First-principles data

compound	symmetry	system	theory	remark	result
Mg2CdZn3Te6	P3m1	-	optB86b-vdW	-	formation energy from the elements -0.54 eV/atom
MgVFe4	F-43m	at the lattice parameters of MgTiFe4	r2SCAN	doubtful	magnetic moment per atom 1.17 Bohr magnetons per atom